Computed values

Task: estimate the HSE06 on r2SCAN geometries result for 4H-SiC (P63mc) with S on 1.56% of the Si sites (7.6×10²⁰ cm⁻³) (periodic array of neutral dopants, site beside 4 C (hexagonal), at the undoped r2SCAN lattice, site symmetry m, no spin-orbit coupling) (remark: not checked against measurements; another form is close in energy, and other methods may prefer it).
Answer: change in energy on doping of the fourth-lowest level of the split conduction band edge 0.318 eV and weight in the spectral function of the fourth-lowest split conduction-band-edge level 7 %

Task: estimate the TASK on r2SCAN+rVV10 geometries result for W-site-doped 2H-WS2 (P63/mmc) with an atomic ratio Os/(W + Os) of 4.17% (7.7×10²⁰ cm⁻³) (bulk layered crystal, periodic array of neutral dopants, at the undoped r2SCAN+rVV10 lattice, site symmetry mm2, no spin-orbit coupling) (remark: not checked against measurements).
Answer: change in energy on doping of the fourth-lowest level of the split conduction band edge 0.029 eV, weight in the spectral function of the fourth-lowest split conduction-band-edge level 20 %, shift on doping of the fifth-lowest level into which the conduction band edge splits 0.267 eV and spectral weight of the fifth-lowest level into which the conduction band edge splits 10 %